Computed values

Within DFT-PBEsol, Rh₂Co₃ (Fmmm) (at 5 gigapascals) is found to have a D(E) averaged from about 0.2 eV below to about 0.2 eV above EF of 1.604 states/eV per atom, a DOS spin polarization near EF of -50.09 % and a maximum local spin moment of 1.776 μB.
Cs2UCl6 (P-3m1) was studied in HSEsol, where its maximum local spin moment equals 1.867 μB.
Ag₈In₃Sn (R3m) was studied in DFT-HSE06, where its average volume per atom equals 20.5 Å³/atom.
La₃Si₂C₂ (I4/mmm) was studied in mBEEF, where its average volume per atom equals 21.3 Å³/atom.
Co₄Pt₅Zn (P4/mmm) was studied in PET-OMat-S (machine-learned potential), where its lowest zone-centre optic mode frequency (negative when imaginary) equals 39.98 1/cm.
Within PET-MAD-S 1.6+D3(BJ) (machine-learned potential), SbCl₅ (P2₁/c) (at 4 gigapascals) (remark: without LO-TO splitting) is found to have a maximum zone-center phonon frequency (no LO-TO splitting) of 409 1/cm.
InGa₂Al₃N₆ (P3m1) was studied in DFT-PBEsol, where its C33 equals 366.3 GPa, its C44 equals 81.11 GPa, its ν_VRH equals 0.274, its empirically estimated Vickers hardness equals 14.72 GPa, its polycrystalline longitudinal sound velocity equals 7.892 km/s and its isotropic aggregate VS equals 4.407 km/s.
Within LDA (VWN), SrZrSb (I4/mmm) (+3.6% biaxial strain in the (001) plane) is found to have a D(E) averaged from about 0.2 eV below to about 0.2 eV above EF of 1.125 states/eV per atom.